Calculated properties

Lu4AsPSe3 [P-6m2], on the lattice of Y4AsPSe3 / revTPSS / theoretical bandgap energy: 0.00 eV
Ba2 O6 Pb1 Ti1 [Amm2, No. 38], under uniaxial strain of -3% in the [100] direction / DFT (PBE) / theoretical bandgap energy: 1.08 eV
B2 N1 P1 [R3m, No. 160] / r2SCAN meta-GGA / theoretical bandgap energy: 0.51 eV
Ge3Si3N8 [C2] / HSE06@PBE / theoretical bandgap energy: 4.49 eV
Ba3TaTi2O9 [P4/mmm], +2% uniaxial strain along [110] / DFT (PBE) / theoretical bandgap energy: 0.00 eV
Mo1 Ni1 Si2 [Pmn2₁, No. 31], using the TiNiSi₂ cell parameters / DFT (PBEsol) / theoretical bandgap energy: 0.00 eV
Ni1 Zn1 Zr6 [Pm-3, No. 200] / DFT (PBEsol) / theoretical bandgap energy: 0.00 eV
Cd1 S2 Se1 Zn2 [P3m1, No. 156], (0001)-plane biaxial strain: +2.4%, cell clamped out of plane / DFT (PBE) / theoretical bandgap energy: 0.74 eV
8H-SiC / HSE06@PBE / theoretical bandgap energy: 2.68 eV; vs observed: band gap 2.86 eV (8H, indirect, exciton gap)
N1 Ru2 [R-3m, No. 166], under +5.4% shear between [0001] and [1-100] / rSCAN / theoretical bandgap energy: 0.00 eV
ordered GaTe₀.₂₅Se₀.₇₅ [P-3m1, No. 164] / r2SCAN+D3(BJ) / theoretical bandgap energy: 1.11 eV
Co2 Pt2 Zr1 [I4/mmm, No. 139] / DFT (PBE) / theoretical bandgap energy: 0.00 eV
ordered InTe₀.₁₂₅Se₀.₁₂₅S₀.₇₅ [Cm, No. 8] / DFT (PBE) / theoretical bandgap energy: 1.22 eV
Li1 Si1 Y1 [P-62m, No. 189], using the YAgSi cell parameters / DFT (PBEsol) / theoretical bandgap energy: 0.00 eV
Hf3NbSe8 [Pm-3m], at 4.5 GPa / LAK / theoretical bandgap energy: 0.00 eV
ordered KTa₀.₅Nb₀.₅O₃ [P4/mmm, No. 123], under +1.2% shear between [100] and [001] / HSE06@PBE / theoretical bandgap energy: 3.49 eV; vs observed: unstrained KTa0.5Nb0.5O3 (alloy): band gap 3.6 eV
Mg1 Pb1 S3 Zn1 [P3m1, No. 156], using the MgCdZnS₃ cell parameters / HSE03 / theoretical bandgap energy: 0.82 eV
WSSe, sheet / PBE0@PBE / theoretical bandgap energy: 2.90 eV
B4 ZnO, uniaxial [11-20] strain of +2%, laterally clamped / HSE06@PBE / theoretical bandgap energy: 2.38 eV; vs observed: unstrained ZnO (P63mc): band gap 3.2 eV (300 K)
K3 Nb1 O8 [I-42m, No. 121], +1% equibiaxial strain in (110) / optB88-vdW / theoretical bandgap energy: 2.76 eV
ilmenite-type ZnSiO₃ / HSE06@PBE / theoretical bandgap energy: 5.94 eV
Cu1 Ni1 [P-6m2, No. 187] / DFT (PBEsol) / theoretical bandgap energy: 0.00 eV
CdCl2 [P-3m1] / rev-vdW-DF2 / theoretical bandgap energy: 3.33 eV; vs observed: CdCl2 (phase not stated): band gap 6.7 eV (35 K, approximate, onset of interband transition above exciton peak, reflectance)
Ge1 N4 Si2 [P2₁/m, No. 11] / PBEsol+D3(BJ) / theoretical bandgap energy: 3.47 eV
In1 Na1 O1 [P-42m, No. 111] / HSE06 hybrid DFT (remark: doubtful: the step to a band edge, which was taken from another method's bands, may not hold here) / theoretical bandgap energy: 0.00 eV
ordered Cd₀.₈Hg₀.₂S [I-4m2, No. 119] / PBE0 / theoretical bandgap energy: 2.18 eV
S2 Sn1 Zn1 [P-6m2, No. 187] / HSE03 / theoretical bandgap energy: 0.87 eV
ordered W₀.₅Mo₀.₅ [Cmme, No. 67], under 3 GPa / vdW-DF-cx / theoretical bandgap energy: 0.00 eV
Al1 N4 Sc2 Y1 [Pmmm, No. 47] / DFT (PBEsol) / theoretical bandgap energy: 0.15 eV
CdSbS2Br [C2/m], +3% uniaxial strain along [100], other dimensions held / HSE06@PBE / theoretical bandgap energy: 2.27 eV
Li2MnF6 [P42/mnm] / PBEsol0 / theoretical bandgap energy: 5.79 eV
La1 P2 Y1 [P4/mmm, No. 123] / DFT (PBEsol) / theoretical bandgap energy: 0.00 eV